[PET-OMat-S (machine-learned potential)] Ag2MgSbS4 (space group I-42m, no. 121): GH = 9.44 GPa, Young's modulus (Voigt–Reuss–Hill average) = 26.62 GPa, C11 = 59.06 GPa, C12 = 45.94 GPa, C13 = 43.69 GPa, C33 = 60.18 GPa
[PET-OMAD-S (machine-learned potential)] In2Ti5Hf (space group Cmmm, no. 65): GH = 51.44 GPa, Young's modulus (Voigt–Reuss–Hill average) = 132.9 GPa, maximum zone-centre phonon frequency ω_max of the modelled cell = 240.4 1/cm, formation energy referenced to the I4/mmm phases of Ti3In and Hf3In = 25.84 meV/atom, Poisson's ratio (Voigt–Reuss–Hill average) = 0.292, polycrystalline P-wave velocity = 4.856 km s⁻¹
[SevenNet-l3i5 (machine-learned potential)] VTa5 (space group P4/mmm, no. 123): GH = 23.55 GPa, Young's modulus (Voigt–Reuss–Hill average) = 67.79 GPa, C11 = 227.8 GPa, C12 = 165.3 GPa, C13 = 160.3 GPa, C33 = 255.8 GPa
[PET-OMAD-S (machine-learned potential)] Y2C3N6 (space group C2/m, no. 12): GH = 44.70 GPa, Young's modulus (Voigt–Reuss–Hill average) = 117.4 GPa, Poisson's ratio (Voigt–Reuss–Hill average) = 0.313, polycrystalline P-wave velocity = 6.762 km s⁻¹, transverse elastic wave velocity in the polycrystal = 3.525 km s⁻¹, Debye temperature from elastic constants = 506.0 K
[PET-MAD-S 1.6 (machine-learned potential)] CdLi2SiS3Te (space group Cm, no. 8): GH = 18.57 GPa, Young's modulus (Voigt–Reuss–Hill average) = 48.24 GPa, maximum zone-centre phonon frequency ω_max of the modelled cell = 505.6 1/cm, Poisson's ratio (Voigt–Reuss–Hill average) = 0.299, polycrystalline P-wave velocity = 4.325 km s⁻¹, transverse elastic wave velocity in the polycrystal = 2.315 km s⁻¹
[GGA-PBEsol] Sn3AlPd2 (space group Pn-3m, no. 224): GH = 27.67 GPa, Young's modulus (Voigt–Reuss–Hill average) = 75.86 GPa, maximum zone-centre phonon frequency ω_max of the modelled cell = 193.4 1/cm, Poisson's ratio (Voigt–Reuss–Hill average) = 0.371, polycrystalline P-wave velocity = 4.138 km s⁻¹, transverse elastic wave velocity in the polycrystal = 1.874 km s⁻¹
[PET-OMAD-S (machine-learned potential)] Mo2V (space group I4/mmm, no. 139): GH = 78.32 GPa, Young's modulus (Voigt–Reuss–Hill average) = 211.2 GPa, C11 = 388.1 GPa, C12 = 150.3 GPa, C13 = 155.3 GPa, C33 = 388.7 GPa
[MACE-MPA-0 (machine-learned potential)] MnV4W (space group F-43m): GH = 69.21 GPa, Young's modulus (Voigt–Reuss–Hill average) = 180.5 GPa, C11 = 241.8 GPa, C12 = 109.1 GPa, C44 = 71.18 GPa, Poisson's ratio (Voigt–Reuss–Hill average) = 0.304
[MACE-MPA-0 (machine-learned potential)] TiRuHf2O8 (space group Cmmm, no. 65): GH = 81.17 GPa, Young's modulus (Voigt–Reuss–Hill average) = 214.7 GPa, Poisson's ratio (Voigt–Reuss–Hill average) = 0.323, polycrystalline P-wave velocity = 6.474 km s⁻¹, transverse elastic wave velocity in the polycrystal = 3.313 km s⁻¹, Debye temperature from elastic constants = 484.5 K
[DFT-LDA] CrCu2S4 (space group P-42m, no. 111): GH = 17.62 GPa, Young's modulus (Voigt–Reuss–Hill average) = 45.78 GPa, C11 = 132.4 GPa, C12 = 19.56 GPa, C13 = 11.34 GPa
[PET-OMat-S (machine-learned potential)] RuYSi (space group P4/nmm, no. 129): GH = 53.94 GPa, Young's modulus (Voigt–Reuss–Hill average) = 136.8 GPa, C11 = 202.2 GPa, C12 = 71.89 GPa, C13 = 59.40 GPa, C33 = 125.2 GPa
[PET-OMAD-S (machine-learned potential)] ZnRb2GeTe4 (space group I-42m, no. 121): GH = 11.29 GPa, Young's modulus (Voigt–Reuss–Hill average) = 28.42 GPa, C11 = 33.39 GPa, C12 = 12.16 GPa, C13 = 8.99 GPa, C33 = 51.30 GPa
[SevenNet-0 (machine-learned potential)] SnIrCoTi (space group I-4m2, no. 119) (remark: doubtful: it relaxed to a cell whose proportions differ from the given one's by over 8%): GH = 18.53 GPa, Young's modulus (Voigt–Reuss–Hill average) = 53.71 GPa, C11 = 209.6 GPa, C12 = 140.4 GPa, C13 = 184.4 GPa, C33 = 215.6 GPa
[MACE-MPA-0 (machine-learned potential)] Ga2Cr5Zr (space group P-4m2, no. 115): GH = 88.72 GPa, Young's modulus (Voigt–Reuss–Hill average) = 226.5 GPa, C11 = 316.8 GPa, C12 = 65.61 GPa, C13 = 119.1 GPa, C33 = 280.3 GPa
[PET-OMat-S (machine-learned potential)] CdZn3Hg2Se6 (space group P1, no. 1): GH = 20.03 GPa, Young's modulus (Voigt–Reuss–Hill average) = 52.79 GPa, maximum zone-centre phonon frequency ω_max of the modelled cell = 202.7 1/cm, formation energy referenced to the Cc phases of HgZn2Se3 and HgCd2Se3 = 4.777 meV/atom, Poisson's ratio (Voigt–Reuss–Hill average) = 0.318, polycrystalline P-wave velocity = 3.508 km s⁻¹
[PET-OMAD-S (machine-learned potential)] W4HfSc (space group F-43m, no. 216): GH = 79.48 GPa, Young's modulus (Voigt–Reuss–Hill average) = 210.7 GPa, C11 = 291.2 GPa, C12 = 155.6 GPa, C44 = 88.38 GPa, Poisson's ratio (Voigt–Reuss–Hill average) = 0.325
[HSE06 hybrid DFT] ZnZrGe2 (space group P4/nmm, no. 129): GH = 71.24 GPa, Young's modulus (Voigt–Reuss–Hill average) = 176.4 GPa, C11 = 207.8 GPa, C12 = 72.53 GPa, C13 = 75.75 GPa, C33 = 155.5 GPa
[PET-OMat-S (machine-learned potential)] Au3VNb3 (space group P-6m2, no. 187) (remark: not the ground state): GH = 31.16 GPa, Young's modulus (Voigt–Reuss–Hill average) = 87.78 GPa, maximum zone-centre phonon frequency ω_max of the modelled cell = 281.1 1/cm, Poisson's ratio (Voigt–Reuss–Hill average) = 0.409
[PET-MAD-S 1.6 (machine-learned potential)] InAu2Mg4 (space group R-3m, no. 166): GH = 19.26 GPa, Young's modulus (Voigt–Reuss–Hill average) = 52.42 GPa, C11 = 100.2 GPa, C12 = 62.75 GPa, C13 = 38.39 GPa, C33 = 90.55 GPa
[PET-OMAD-S (machine-learned potential)] Y2ScInN4 (space group R3m): GH = 99.99 GPa, Young's modulus (Voigt–Reuss–Hill average) = 251.7 GPa, C11 = 326.9 GPa, C12 = 105.7 GPa, C13 = 94.62 GPa, C33 = 319.2 GPa
[rVV10] SnGe7As8Se8 (space group P2): GH = 13.80 GPa, Young's modulus (Voigt–Reuss–Hill average) = 35.50 GPa, maximum zone-centre phonon frequency ω_max of the modelled cell = 290.3 1/cm, formation energy referenced to the Pnna phases of GeAsSe and SnAsSe = 3.049 meV/atom, Poisson's ratio (Voigt–Reuss–Hill average) = 0.286
[SevenNet-l3i5 (machine-learned potential)] La4SeS3Cl4 (space group Pm, no. 6): GH = 20.98 GPa, Young's modulus (Voigt–Reuss–Hill average) = 55.79 GPa, maximum zone-centre phonon frequency ω_max of the modelled cell = 248.1 1/cm, formation energy referenced to the Pnma phases of LaSeCl and LaSCl = 2.805 meV/atom, Poisson's ratio (Voigt–Reuss–Hill average) = 0.330, polycrystalline P-wave velocity = 4.092 km s⁻¹
[PET-OMat-S (machine-learned potential)] SnMnLa2 (space group R3m, no. 160) (remark: not the ground state): GH = 17.13 GPa, Young's modulus (Voigt–Reuss–Hill average) = 42.96 GPa, C11 = 72.26 GPa, C12 = 18.88 GPa, C13 = 19.21 GPa, C33 = 28.58 GPa
[PET-OMat-S+D3(BJ) (machine-learned potential)] Ga4BAs5 (space group I-4m2, no. 119): GH = 44.83 GPa, Young's modulus (Voigt–Reuss–Hill average) = 112.5 GPa, C11 = 143.4 GPa, C12 = 32.12 GPa, C13 = 51.58 GPa, C33 = 129.7 GPa
[rev-vdW-DF2] PdKCsSi2 (space group P-6m2, no. 187): GH = 7.82 GPa, Young's modulus (Voigt–Reuss–Hill average) = 20.72 GPa, Poisson's ratio (Voigt–Reuss–Hill average) = 0.325
[MACE-MPA-0+D3(BJ) (machine-learned potential)] Zr3S2Se4 (space group P3m1, no. 156): GH = 22.65 GPa, Young's modulus (Voigt–Reuss–Hill average) = 55.85 GPa, C11 = 119.7 GPa, C12 = 20.22 GPa, C13 = 7.98 GPa, C33 = 42.77 GPa
[PET-OMat-S (machine-learned potential)] Ir6Cd3Al2Ga (space group Cmmm): GH = 83.43 GPa, Young's modulus (Voigt–Reuss–Hill average) = 217.2 GPa, maximum zone-centre phonon frequency ω_max of the modelled cell = 336.3 1/cm, formation energy referenced to the P4/mmm phases of Ir2CdAl and Ir2CdGa = 0.643 meV/atom, Poisson's ratio (Voigt–Reuss–Hill average) = 0.301, polycrystalline P-wave velocity = 4.513 km s⁻¹
[PET-MAD-S 1.6 (machine-learned potential)] Au2GeSSe2 (space group Imm2, no. 44): GH = 10.32 GPa, Young's modulus (Voigt–Reuss–Hill average) = 28.84 GPa, Poisson's ratio (Voigt–Reuss–Hill average) = 0.398, polycrystalline P-wave velocity = 2.827 km s⁻¹, transverse elastic wave velocity in the polycrystal = 1.166 km s⁻¹, Debye temperature from elastic constants = 136.3 K
[PET-OMat-S (machine-learned potential)] CuCoRu2 (space group R-3m, no. 166): GH = 108.3 GPa, Young's modulus (Voigt–Reuss–Hill average) = 276.4 GPa, C11 = 390.1 GPa, C12 = 139.6 GPa, C13 = 104.7 GPa, C33 = 374.8 GPa
[PET-OMAD-S (machine-learned potential)] Ag2Y2Se3S (space group Cm, no. 8): GH = 18.99 GPa, Young's modulus (Voigt–Reuss–Hill average) = 50.27 GPa, maximum zone-centre phonon frequency ω_max of the modelled cell = 267.4 1/cm, formation energy referenced to the C2/m phases of YAgS2 and YAgSe2 = 4.056 meV/atom, Poisson's ratio (Voigt–Reuss–Hill average) = 0.323, polycrystalline P-wave velocity = 3.577 km s⁻¹
[GGA-PBEsol] InAl3Ca2O8 (space group Pm, no. 6): GH = 72.65 GPa, Young's modulus (Voigt–Reuss–Hill average) = 186.8 GPa, maximum zone-centre phonon frequency ω_max of the modelled cell = 728.7 1/cm, formation energy referenced to the P21/m phases of CaAl2O4 and CaIn2O4 = 45.82 meV/atom, Poisson's ratio (Voigt–Reuss–Hill average) = 0.286, polycrystalline P-wave velocity = 7.532 km s⁻¹
[MACE-MPA-0 (machine-learned potential)] Ba4N2HI (space group R-3m, no. 166): GH = 16.76 GPa, Young's modulus (Voigt–Reuss–Hill average) = 43.45 GPa, C11 = 60.94 GPa, C12 = 26.99 GPa, C13 = 21.79 GPa, C33 = 57.64 GPa